{"formula": "2H-SiC", "sg": "P63mc", "case": "Cl substituting for C, 1 in 18", "xc": "mBJ", "theoretical largest energy gap near the Fermi level [eV]": 2.449, "theoretical occupied-unoccupied gap [eV]": 0.000, "experimental value": "undoped SiC (2H, P63mc): band gap 3.3 eV (298 K, indirect, approximate)"}
{"formula": "LaGa2", "sg": "P6/mmm, no. 191", "case": "neutral V_Ga, 24-atom cell, Ga-rich", "xc": "MACE-MPA-0 (machine-learned potential)", "E_form [eV]": 1.80}
{"formula": "CuSnO2", "sg": "P4mm, no. 99", "case": "two-dimensional structure, 1 layer", "xc": "DFT-LDA", "remark": "doubtful", "E_vac − EF [eV]": 5.45}
{"formula": "Sc3Sb3SeS2Te6", "case": "two-dimensional structure", "xc": "DFT (PBE)", "remark": "doubtful", "conduction band minimum below the vacuum level [eV]": 2.64}
{"formula": "GeSi2N4", "sg": "P21/m", "case": "C substituting for N (site 1 of 4), 12.5% C", "xc": "DFT (PBE)", "unit-cell edge length a [angstrom]": 7.940, "b-axis length [angstrom]": 2.968, "cell parameter along the c axis [angstrom]": 7.986, "average distance from the impurity site to the 3 nearest atoms [angstrom]": 1.879, "change in cell volume per atom [%]": 2.431}
{"formula": "(010)-oriented NbW2Mo3 surface", "sg": "Cmm2, no. 35", "case": "4.5 Å film", "xc": "DFT (r2SCAN)", "remark": "doubtful: it includes the strain energy of another functional's geometry", "surface formation energy [J/m²]": 2.96}
{"formula": "ordered Ta0.2Nb0.8N", "sg": "P-6m2, no. 187", "xc": "PET-OMAD-S (machine-learned potential)", "G_VRH [GPa]": 189.7, "Young's modulus (Voigt–Reuss–Hill average) [GPa]": 470.0, "single-crystal elastic constant C11 [GPa]": 524.5, "single-crystal elastic constant C12 [GPa]": 175.1, "single-crystal elastic constant C13 [GPa]": 157.8, "single-crystal elastic constant C33 [GPa]": 685.6}
{"formula": "ordered Sn0.5Ge0.5", "sg": "P3m1, no. 156", "case": "Mn_Sn (site 3 of 4), 1 in 16", "xc": "DFT-LDA", "remark": "doubtful: the moment doesn't fit the electron count, so bands are partly filled on this k-mesh", "total spin magnetic moment of the cell [Bohr magnetons]": 4.526, "maximum local spin moment [Bohr magnetons]": 4.064}